First-principles data

Zn in place of one Al atom in the top plane of the Al-terminated θ-CuAl2(001) surface was studied in rev-vdW-DF2, where its signed vertical distance of Zn above the clean slab's top atoms equals 0.07 Å, its Zn offset from the lattice site equals 0.09 Å, its d$_{min}$(Zn–Cu) equals 2.53 Å, its d$_{min}$(Zn–Al) equals 2.56 Å, its atoms-in-molecules (AIM) charge of zinc equals -0.18 e and its maximum atomic displacement d$_{max}$ in the host equals 0.13 Å.
Within rev-vdW-DF2, the Zn_Pd defect 1.9 Å below the Pd(100) surface is found to have a signed vertical distance of Zn above the clean slab's top atoms of -1.91 Å, a Zn offset from the lattice site of 0.03 Å, a d$_{min}$(Zn–Pd) of 2.70 Å, an atoms-in-molecules (AIM) charge of zinc of 0.57 e and a maximum atomic displacement d$_{max}$ in the host of 0.03 Å.